DFT results

PbSi3C4 in R3m was studied in SevenNet-0 (machine-learned potential), where its shear modulus (Hill average) equals 62.26 GPa, its Young's modulus (Hill average) equals 164.8 GPa, its elastic constant C11 equals 381.2 GPa, its elastic constant C12 equals 210.4 GPa, its elastic constant C13 equals 43.12 GPa and its elastic constant C33 equals 196.7 GPa.
Hf2MoN3 in P-3m1 was studied in SevenNet-0 (machine-learned potential), where its shear modulus (Hill average) equals 36.51 GPa, its Young's modulus (Hill average) equals 104.8 GPa, its elastic constant C11 equals 306.3 GPa, its elastic constant C12 equals 251.6 GPa, its elastic constant C13 equals 240.4 GPa and its elastic constant C33 equals 360.4 GPa.
CoCu in P-3m1 was studied in MACE-MPA-0 (machine-learned potential), where its shear modulus (Hill average) equals 62.98 GPa, its Young's modulus (Hill average) equals 166.8 GPa, its elastic constant C11 equals 261.5 GPa, its elastic constant C12 equals 136.0 GPa, its elastic constant C13 equals 87.11 GPa and its elastic constant C33 equals 284.4 GPa.
wurtzite ZnTe was studied in PBEsol+D3, where its shear modulus (Hill average) equals 21.46 GPa, its Young's modulus (Hill average) equals 57.41 GPa, its elastic constant C11 equals 92.03 GPa, its elastic constant C12 equals 49.12 GPa and its elastic constant C13 equals 36.62 GPa. In experiments on ZnTe (F-43m), the shear modulus is 23 GPa (polycrystal, 298 K) and the Young's modulus is 61.1 GPa.